Computed values

formula & case & theory & remark & base-10 logarithm of the Arrhenius A factor for reaction from the adsorbed precursor state in s⁻¹ at 250 °C & log10 k$_{fwd}$ (k$_{fwd}$ in s⁻¹, adsorbed reactant) at 250 °C \\
\hline
TiN(111) capped by 1 ML O in the next-layer N positions, with one in three O bearing H & reaction O-[C6H11]* + Hf(NMe2)4 → O-Hf(NMe2)3* + [C6H11]NMe2 (Hf(NMe2)4 = tetrakis(dimethylamido)hafnium) at a full inhibitor layer of 3-hexyne (bound by hexyne + H* → C6H11*; 3.1 per nm²), less one molecule per cell,, 1.62 nm² periodic slab, gas held at 10 Pa & transition-state theory on r2SCAN+rVV10 & not checked against measurements; a surface atom is drawn up, over an unknown barrier; from a constrained structure, not a true saddle; other bonds change too; with estimated vibrations & 9.9 & -22.4 \\
bare Cu(100) & reaction [C4H9S]* + Hf(NMe2)4 → NMe2* + [C4H9S]Hf(NMe2)3 (Hf(NMe2)4 = tetrakis(dimethylamido)hafnium) at a full inhibitor layer of butanethiol (bound by BuSH → C4H9S* + ½ H2; 5.9 per nm²), less one molecule per cell,, 1.01 nm² cell, gas at 10 Pa & transition-state theory on r2SCAN+rVV10 & not checked against measurements; a surface atom is drawn up, over an unknown barrier; an inhibitor lifts off the surface, over an unknown barrier; from a constrained structure, not a true saddle; the reference layer relaxed to a lower form; with estimated vibrations & 9.9 & -21.2 \\